Calculated properties

| Crystal | Space group | Case | Theory | Surface energy per unit area [J m-2] |
|---|---|---|---|---|
| (11-20) trigonal Ga3AsSb2 surface | P3m1 | slab thickness = 8.5 Å | MACE-MPA-0 (machine-learned potential) | 0.42 |
| (11-20) TiP-type hafnium monophosphide surface | - | slab thickness = 7.3 Å | PET-OMat-S (machine-learned potential) | 1.64 |